ωB97M-V without VV10//ωB97X-D3(BJ) predicts that gaseous IrHCl (name: chlorohydridoiridium) has a dipole moment μ of 3.16 D.
RPBE//rev-vdW-DF2 gives the reaction O2* → 2 O* on Ru/Si-terminated CsCl-type RuSi(110) precovered with 13.4 O per nm² (0.97 nm² cell) (remark: the surface itself rearranges; the layer rearranges into a higher form than its reference, and a lower one may exist; an adsorbed state may be short-lived; it may split as it lands; the layer has a lower arrangement that the search missed; may include a further rebuilding of the surface; the path may rise further; only an estimate, as no saddle converged) an activation energy (E$_{a}$) relative to the adsorbed reactant state of 0.05 eV.
r²SCAN + T-matrix and Boltzmann transport predicts that a P-on-Hf substitution in baddeleyite-type HfO$_{2}$ (charge -1, P relaxed off the site, no free-carrier scattering, 1e20 defects/cm³, axes a < b < c) (remark: this method missed its lab check on dopants that give free carriers; the defect's scattering is probably a little low; the host's anharmonic force constants fit less well than usual) has an a-axis phonon thermal conductivity at 300 K of 11.1 W m-1 K-1, a b-axis lattice thermal conductivity κ$_{lat}$ at 300 K of 12.2 W m-1 K-1 and a κ$_{lat}$ normal to the ab plane at 300 K of 9.47 W m-1 K-1.
B2GP-PLYP-D3(BJ)//ωB97X-D3(BJ) predicts that gaseous Rh(PH3) (name: (phosphine)rhodium) (remark: not checked against measurements; a ground state's spin is unsure; more diffuse functions might bind the anion more) has an AEA of 0.32 eV and a vertical electron detachment energy of the anion of 0.32 eV.
r2SCAN gives a Ga atom (bonded to 4 O; 3.81 Å from the defect) at an O vacancy holding one H (charge +1; as H on metal; the missing O was bonded to 2 In and 1 Ga; nearest metals In at 1.8 Å, In at 2.0 Å, Ga at 2.8 Å, In at 3.6 Å and Ga at 3.7 Å) in amorphous InGaO_x (In/Ga = 1/1) (remark: not checked against measurements; a learned potential made the glass; includes a lasting rearrangement of the glass; without the cell's charged background, about 0.2 eV higher per unit of positive charge; with the core hole its sign may differ) an initial-state ΔBE(Ga 1s) vs. the Ga mean in the defect-free film of -0.24 eV and an initial-state contribution to the Ga 1s binding energy shift, referenced to the same atom with no defect present of -0.01 eV.
rev-vdW-DF2 predicts that Br-adatom-covered C49-TiSi$_{2}$(021) (Si-terminated, axes a < c < b) (1.36 nm² cell) has a work function at a coverage of 7.4 per nm² of 5.34 eV and a Δq$_{Bader}$ per adsorbate (mean, negative for electron gain) at 7.4 nm⁻² of -0.58 e.
r2SCAN predicts that bulk InP (F-43m) in which Se substitutes for 6.25% of the P (N_Se = 1.2×10²¹ cm⁻³) (periodic array of neutral dopants, at the undoped r2SCAN+rVV10 lattice, no spin-orbit coupling) (remark: the same calculation in HSE06 missed its lab check) has a calculated change in E$_{g}$ on adding as many electrons to the undoped host in jellium of -0.018 eV.
HISS predicts that the C-vacancy pair (C$_\text{Si}$–Vac$_\text{Si}$) in zinc-blende Si$_{0.5}$Ge$_{0.5}$ (an ordered alloy, net spin 1 μB at charge +1 and 0 μB at charge 0) (remark: the same atoms are lower as another defect; the spin is unsure; may be a broken-symmetry spin state; this method missed its lab check) has a charge-state transition level (+1/0) referenced to the VBM of 0.23 eV and a donor ionization energy (+1/0) of 1.12 eV.
rev-vdW-DF2 predicts that a parallel bilayer of MoSe2 in AbA BcB stacking (under a vertical pressure of 4 GPa, sites lettered from the bottom, anions in capitals) (remark: not checked against measurements) has an electrostatic potential jump from the vacuum below to the vacuum above of -97.8 mV, an interlayer shear phonon frequency with the layers treated as rigid of 27.8 cm^-1, an out-of-plane rigid-layer mode frequency of 47.7 cm^-1, a ΔE$_{VB}$ at K (two highest valence bands) of 112 meV and a difference in mean electrostatic potential at the atomic sites (upper layer minus lower) of -92.7 mV.
PBE0-D3(BJ)/SMD//B3LYP-D4 gives the aqueous cleavage of the Si-O bond of SiH2(OH)-OSiH3 (a cluster model of hydrogen silsesquioxane) by OH⁻ (3 further explicit waters, etchant at 1 mol/L, associative path) (remark: this method missed its lab check) a free energy of the pre-reaction complex with respect to the isolated reactants at 25 °C of -15.2 kJ/mol, a first transition-state Gibbs energy referenced to infinitely separated reactants (silicon–oxygen bond formation and 2 hydrogen transfers, 25 °C) of 33.5 kJ/mol, a relative Gibbs energy of the intermediate adduct (25 °C, separated reactants taken as zero) of 10.0 kJ/mol, a G(TS2) − G(separated reactants) for the Si–O bond-breaking step at 25 °C of 20.0 kJ/mol and a Gibbs energy ΔG of the post-reactive complex relative to the reactants at infinite separation (25 °C) of -18.0 kJ/mol.
r²SCAN+rVV10 gives the reaction C2F3O2* + H* → CF3COOH at a full inhibitor layer of CF3COOH (bound by CF3COOH + OH* → C2O2F3* + H2O; 3.4 per nm²) on amorphous SiO$_{2}$ with 4.1 OH per 100 Å² of surface (1.45 nm² cell) (remark: this method missed its lab check on layers' densities and losses; one patch of a glass that a learned potential made; the slab has a lower form) a reaction energy after desorption of the gaseous product of 1.47 eV.
PBEsol on HSE06 geometries gives the Sn-vacancy pair (Sn$_\text{Ga}$–Vac$_\text{Ga}$) in ZnGaInO$_{4}$ (P2/m) (Ga and Zn ordered in rows, charge -1, spin 1/2, about C1 symmetry, nucleus: O with 1 Ga at 1.88 Å and 1 Zn at 1.99 Å, with the most spin) (remark: this charge is never the stable one) a ¹⁷O A$_{iso}$ of -19.9 MHz, a ¹⁷O dipolar hyperfine coupling T (A∥ = a$_{iso}$ + 2T) of -73.4 MHz, a ¹⁷O quadrupole coupling constant of -6.73 MHz and a net unpaired spin inside the atomic Voronoi polyhedron of 0.495 electrons.
r2SCAN predicts that La-for-Hf substitution in the Ti$_{3}$AlC(001)/a-HfO$_{2}$/Ti$_{3}$AlC(001) stack (9.3 Å from the electrode's outer plane at interface 1, in the amorphous HfO2, at a site bonded to 7 O, 7.2×10¹³ per cm²) (remark: one site in one model; includes a wider rearrangement of the stack; far spins add noise; not checked against measurements) has a formation energy E$_{form}$ at the metal electrode's Fermi level (chemical potentials from dhcp La and hcp Hf) of 1.00 eV.
PBEsol predicts that TiO$_{2}$ (anatase, 8 f.u. cell, 6 Zr in place of Ti) (one quasi-random cell, stress-free, space group P-1, the ideal anatase cell's axes a ≤ b, single domain at 0 K and fixed strain) (remark: the same calculation in r2SCAN+rVV10 missed its lab check) has an average static dielectric constant of 23.3, a static k-value in the a direction of 25.1, a static dielectric tensor component ε$_{bb}$ of 27.9 and a static dielectric tensor component ε$_{cc}$ of 16.9.
optB88-vdW//r²SCAN+rVV10 predicts that the reaction MoO2(acac)2 → C10H13MoO6* + H* (by C-H scission; MoO2(acac)2 = bis(acetylacetonato)dioxomolybdenum) at a full inhibitor layer of (dimethylamino)trimethylsilane (bound by SiMe3(NMe2) → SiC5H14N* + ½ H2; 2.0 per nm²) on Mo(110) (clean surface) (1.54 nm² cell) (remark: not checked against measurements; the inhibitors move aside, over an unknown barrier) has a reaction energy from the separated reactants to the adsorbed products of -4.74 eV.
rev-vdW-DF2 gives CH$_{3}$C(CH$_{2}$)CHC(CH$_{2}$)CH$_{2}$/Ru(10$\bar{1}$5) a shortest C–Ru bond length between adsorbate and surface of 2.09 Å and a max. C-C bond length (adsorbate) of 1.52 Å.
r2SCAN predicts that V_O–H complex near the a-SiO$_{2}$/a-InGaZnO$_{4}$ interface, model 2 (5.7 Å into the amorphous SiO2 from interface 1) (remark: one site in one model; the passivant doesn't stay bonded at the defect; its depth differs with its charge; the same calculation in HSE06 missed its lab check) has a (+3/+1) charge transition level above the VBM of amorphous InGaZnO$_{4}$ of 1.14 eV.
CCSD(T)//ωB97X-D3(BJ) gives the electron-induced dipolar dissociation of gaseous SiF(OH)$_{2}$ into F⁻ and Si(OH)$_{2}$⁺ (remark: not checked against measurements) a thermodynamic threshold energy at 0 K of 10.34 eV.
r²SCAN+rVV10 predicts that H2 adsorbed on a full inhibitor layer of acetylacetone (enol) (bound by Hacac → C5H7O2* + ½ H2; 2.7 per nm²) on W(110) (clean surface) (1.48 nm² cell) (remark: this method missed its lab check on layers' densities and losses) has a molecular adsorption energy (negative if bound) of -0.05 eV.
ωB97M-V//ωB97X-D3(BJ) gives the gas-phase dissociation Mo(OEt)⁺ → Mo + OEt⁺ (rearranged) (remark: not checked against measurements) a dissociation energy (T = 0 K) of 2.26 eV.
r²SCAN on r²SCAN+rVV10 geometries predicts that a surface Si atom (bonded to 4 Ni and Si, and to Cl and W of the adsorbate; 0.2 Å above the adsorbate-free surface's top heavy atom) beside intact adsorbed WOCl4 on bare Pnma-NiSi(010) (shortest cell edge along b) (coverage 0.89 per nm²) (remark: the thin slab distorts; the surface is metastable, as it has a lower form; at best metastable, as a reacted form is lower) has a ground-state QTAIM charge of Si of 0.50 e and a final-state partial charge on Si from Bader analysis, including the charge of the core hole of -0.24 e.
HSE06 gives B on O's site in ZrO2 (P42/nmc) (remark: an unsure finite-size correction; the host's gap may be too narrow) a charge-state transition level (+5/-3) referenced to the VBM of 4.55 eV and a charge-state transition level (+5/-3) under the CBM of 1.19 eV.
RPBE//rev-vdW-DF2 predicts that the reaction NiO(dmap)* → NiO* + dmap* on Ni(111) (dmap: 1-dimethylamino-2-propoxide) (remark: the saddle has no imaginary mode on a rigid slab; DFT didn't follow the whole path) has an activation energy (E$_{a}$) relative to the adsorbed reactant state of 1.53 eV.
scalar-relativistic ωB97M-V gives an isolated N⁰–Ne⁰ atom pair (lowest electronic state found, relative to the separate atoms) (remark: not checked against measurements) an interatomic potential at 0.7 Å of 61.31 eV, an interatomic potential at 0.8 Å of 36.03 eV, an interatomic potential at 0.9 Å of 22.25 eV, an interatomic potential at 1 Å of 14.55 eV, an interatomic potential at 1.1 Å of 10.09 eV and an interatomic potential at 1.2 Å of 7.400 eV.
r2SCAN predicts that antipolar orthorhombic (Pbca) Hf0.5Zr0.5O2 with Y on 12.5% of the cation sites and Nb on 12.5% of the cation sites (stress-free, one quasi-random Hf12Zr12Y4Nb4O64 cell) (remark: not checked against measurements) has an energy difference from the polar Pca2_1 phase, E − E(Pca2_1) of -8.2 meV per formula unit.
ωB97M-V//ωB97X-D3(BJ) predicts that gas-phase negative ion formation via e⁻ + CH$_{3}$CHF → C$_{2}$H$_{3}$F + H⁻ (parent molecule: 1-fluoroethyl radical) (remark: not checked against measurements) has a thermodynamic threshold energy at 0 K of 0.77 eV.
r2SCAN predicts that an In atom (neighbours O at 2.05, 2.07, 2.12 and 2.26 Å; nearest metal Ga at 3.07 Å; 2.07 Å from the defect) at an O vacancy (charge +1; the missing O was bonded to 4 In; nearest metals In at 1.8 Å, In at 2.1 Å, In at 2.2 Å, In at 2.6 Å and In at 3.6 Å) in amorphous In-Ga-Zn oxide (In:Ga:Zn = 4:1:1) (remark: a learned potential made the glass; this form is never the stable one in HSE06) has a s-orbital spin population in the atom's PAW sphere of 0.022 electrons, a p-projected spin density integrated over the atomic PAW sphere of 0.025 electrons and a d component of the site-projected spin magnetisation (PAW sphere) of 0.011 electrons.
rev-vdW-DF2 gives the decomposition of surface-bound CH$_{3}$OH to surface-bound CH$_{3}$O and hydrogen adatom on Co(0001) (remark: this method missed its lab check) an activation energy (E$_{a}$) relative to the adsorbed reactant state of 0.79 eV and a transition-state energy referenced to the vapor-phase reactant of 0.22 eV.
HSE06 predicts that interstitial Ru in wurtzite GaN (P63mc) (in the lowest form on its migration path) (remark: not checked against measurements) has a charge-state +2 relaxation volume, Fermi level pinned to the valence band edge of 13.2 Å³ and a relaxation volume of the defect with charge +2, electron chemical potential at the CBM of 25.4 Å³.
r²SCAN on HSE06 geometries predicts that C on Al's site in wurtzite AlN (P63mc) (charge +2, spin 1/2, about Cs symmetry, nucleus: Al with 4 N at 1.88 to 1.90 Å, 3.37 Å from the atom with the most spin) (remark: the isotropic part lacks core polarization) has a ²⁷Al isotropic hyperfine coupling constant of 0.72 MHz and a ²⁷Al anisotropic hyperfine constant b (A∥ = a + 2b) of 0.61 MHz.
HSE06 gives a Zr-on-Al substitution in ordered Ga$_{0.125}$Al$_{0.875}$N (Cm) (an ordered alloy, on the 4b site with 4 N neighbours at a mean 1.89 Å, with the pure elements as reservoirs) (remark: a lower state may be missing; a hybrid suits this metal reservoir poorly; not checked against measurements) a defect formation energy E^f for a mid-gap Fermi level of 0.78 eV, an equilibrium charge state for a mid-gap Fermi level of 1 e, a defect formation energy at the valence band maximum (q = +1) of -1.84 eV, a defect formation energy at the valence band maximum (q = 0) of 2.68 eV and a defect formation energy at the valence band maximum (q = -2) of 13.05 eV.
r2SCAN predicts that an interstitial Ni atom in CoSi$_{2}$ (Fm$\bar{3}$m) (remark: not checked against measurements; it pushes an atom of Co off its site) has a solution energy of Ni relative to bulk Ni of -0.85 eV.